Simulation summary

Calculations on a neutral Pd vacancy in Ca2PdGe3 (P6/mmm) (Pd-rich) with r2SCAN yield a ΔE_f of 1.7 eV. With r2SCAN, we obtain for a neutral P vacancy in BeGeP2 (I-42d) (P-rich) a ΔE_f of 2.8 eV. With r2SCAN, we obtain for a neutral B vacancy in Mg2Ir5GaB2 (P4/mbm) (B-rich) a ΔE_f of 2.2 eV. With r2SCAN, we obtain for the point defect Va_V⁰ in CsCl-type VRu (V-rich) a ΔE_f of 1.4 eV. With r2SCAN, we obtain for the point defect Va_O⁰ in cubic BaTiO3 (O-rich) (remark: Another defect let the crystal relax to a form that is 6 meV per atom lower, so the crystal is unstable at 0 K, and these numbers are for the undistorted form) a ΔE_f of 4.8 eV. Calculations on a neutral Nb vacancy in Ba2Nb5O9 (P4/mmm) (site 2h at 0.5 0.5 0.34, Nb-rich) with r2SCAN yield a ΔE_f of 2.3 eV. With r2SCAN, we obtain for a neutral Zn vacancy in Ca2ZnN2 (I4/mmm) (Zn-rich) a ΔE_f of 2.9 eV. With r2SCAN, we obtain for the point defect Va_Ru⁰ in 6H-BaRuO3 (site 4f at 1/3 2/3 0.66, Ru-rich) a ΔE_f of 1.1 eV. Calculations on a neutral Ge vacancy in GeAsSe (Pnna) (site 4c at 0.25 0 0.23, Ge-rich) with r²SCAN+rVV10 yield a ΔE_f of 1.6 eV. With r2SCAN, we obtain for the point defect Va_V⁰ in columbite-type MgV2O6 (V-rich) a ΔE_f of 12.2 eV. Calculations on the point defect Va_O⁰ in triclinic SrV13O18 (No. 1) (site 1a at 0.04 0.46 0.68, O-rich) with r²SCAN+U yield a ΔE_f of 5.6 eV. With r2SCAN, we obtain for a neutral Sr vacancy in SrAu3Al2 (Pnma) (Sr-rich) a ΔE_f of 3.2 eV. With r2SCAN, we obtain for the point defect Va_La⁰ in hexagonal La2O3 (La-rich) a ΔE_f of 12.3 eV. With r²SCAN+rVV10, we obtain for a neutral Sb vacancy in SrZn2Sb2 (P-3m1) (Sb-rich) (remark: ends as Zn on Sb's site beside a vacancy of Zn) a ΔE_f of 2.7 eV. Calculations on the point defect Va_Ru⁰ in orthorhombic Ru2Si (No. 62) (site 4c at 0.17 0.25 0.57, Ru-rich) with r2SCAN yield a ΔE_f of 1.6 eV. Calculations on the point defect Va_Si⁰ in tetragonal SrPdSi3 (No. 107) (site 4b at 0 0.5 0.24, Si-rich) with r2SCAN yield a ΔE_f of 0.9 eV.